Calculated properties

Crystal; Symmetry; System; Theory; Remark; Result
Li2MgY3S6; No. 12; -; DFT-PBEsol; -; mean atomic volume 19.2 Å^3/atom
TiZr3Ni4; Pmmm; -; PET-OMat-S (machine-learned potential); without LO-TO splitting; ω_max(Γ) 247 cm^-1
ordered AlP0.75As0.25; No. 160; -; DFT-PBEsol; -; "transverse acoustic velocity vT in polycrystalline form 4.024 km/s; Debye temperature from elastic constants 483.3 K"
Ba2ZnBi2; No. 72; -; DFT-HSE06; -; calculated direct band gap 0.855 eV
ScPdSn; No. 189; uniaxial strain ε = -1% along [0001]; DFT-PBEsol; -; "mean density of states in a window of roughly ±0.2 eV centred on EF 0.369 states/eV per atom; energy difference ΔE with respect to the unstrained lattice 0.519 meV atom⁻¹; applied uniaxial stress (σ > 0 for tension) -0.730 GPa"
ScRuSn5; No. 123; -; DFT-HSE06; without LO-TO splitting; ω_max(Γ) 182 cm^-1
TeBr; No. 12; +3.38% shear deformation between [010] and [100]; r2SCAN+D3(BJ); -; calculated energy band gap 0.96 eV
MgCdHgTe3; No. 20; -; DFT-PBEsol; -; K0 40 GPa
RuCo2CuAl4; No. 139; -; DFT-PBEsol; -; ΔEf -0.55 eV per atom
SO3 (sulfuric anhydride); No. 14; +2.25% shear deformation between [001] and [010]; rev-vdW-DF2; -; "hole eff. mass (directional harmonic avg.) 3.572 mₑ; median optical excitation energy 10.13 eV; energy difference ΔE with respect to the unstrained lattice 0.192 meV atom⁻¹; shear stress 0.190 GPa"
BeSc2SiN4; No. 121; using the BeAl2SiN4 cell parameters; DFT-PBEsol; -; conduction-band effective mass 0.43 mₑ
SrAuGe3; No. 107; -; DFT-HSE06; -; calculated energy band gap 0.00 eV
YLuPt2In4; No. 38; -; DFT-PBEsol; -; ΔEf -0.76 eV per atom
MnRu5Sn6; No. 12; -; DFT-r2SCAN; -; K0 140 GPa
Sc3GaAl3N7; No. 160; uniaxial strain ε = -1% along [1-100]; DFT-PBEsol; doubtful; conduction-band effective mass 0.43 mₑ
KPb2F5; I4/mmm; -; DFT (LDA); doubtful: it includes the strain energy of another functional's geometry; ΔEf -2.56 eV per atom
CTe2 (carbon ditelluride); No. 60; -; SCAN+rVV10; -; mean atomic volume 33.9 Å^3/atom
ordered Al0.5Ga0.5Te; No. 8; -; DFT (LDA); -; hole eff. mass (directional harmonic avg.) 0.268 mₑ
WS3; Pbcn; at 1.5 GPa; rev-vdW-DF2; -; "a-axis lattice constant 8.248 Å; b lattice parameter 10.75 Å; c 8.247 Å; density 5.086 g/cc; average nearest-neighbor distance ⟨dNN⟩ 2.203 Å; minimum distance from S to its nearest neighbors 2.123 Å"
Al5As2Sb3; R-3m; -1% uniaxial strain along [0001]; DFT-r2SCAN; -; mean atomic volume 21.2 Å^3/atom
Ti2Fe2RhPtAl2; No. 115; -; PET-OMat-S (machine-learned potential); -; "G_VRH 84.07 GPa; Young's modulus E in the Hill approximation 219.7 GPa; elastic stiffness c11 311.9 GPa; elastic stiffness c12 104.6 GPa; elastic stiffness c13 151.0 GPa; elastic stiffness c33 265.6 GPa"
InB5P3As3; No. 8; -; SevenNet-0 (machine-learned potential); without LO-TO splitting; ω_max(Γ) 655 cm^-1
Ni3Pb; No. 221; -; PBEsol+SOC; -; calculated energy band gap 0.00 eV
Pb3Ge3S2Se4; No. 164; -; SevenNet-l3i5 (machine-learned potential); -; ΔEf -0.37 eV per atom
SrPd2SnP; No. 107; ε_biax = +2.4% in the (001) plane; DFT (LDA); -; mean density of states in a window of roughly ±0.2 eV centred on EF 0.417 states/eV per atom
YMn3Al9; No. 12; -; SevenNet-0 (machine-learned potential); -; K0 88 GPa
ordered Si0.5Sn0.5; No. 156; -; r2SCAN+SOC; -; mean atomic volume 27.3 Å^3/atom
Ti4IrNi3; R-3m; +1.6% biaxial strain in the (0001) plane, other dimensions held; HSE03; -; calculated energy band gap 0.00 eV
Li2BaPH; Cmcm; -; DFT (LDA); doubtful: it includes the strain energy of another functional's geometry; ΔEf -0.83 eV per atom
PbGe2SSe2; Imm2; -; WC; -; "strong-absorption edge at α = 10 × 10⁴ cm⁻¹ 1.255 eV; reflectance at 589 nm 52.41 %; refractive index at a wavelength of 589 nm 4.925; extinction coefficient at 589 nm 2.508; refractive index at a wavelength of 193 nm 1.014; extinction coefficient at 193 nm 2.152"
Cu2SnS2Te; Imm2; -; SG4; -; "G_VRH 23.50 GPa; Young's modulus E in the Hill approximation 63.26 GPa; Voigt-Reuss-Hill Poisson ratio ν_VRH 0.346; aggregate compressional wave velocity VP 4.248 km/s; transverse acoustic velocity vT in polycrystalline form 2.060 km/s; Debye temperature from elastic constants 246.4 K"
VCu2Ge; No. 139; -; PET-OMat-S (machine-learned potential); -; lowest zone-center optical phonon frequency (negative if imaginary) 98.34 cm^-1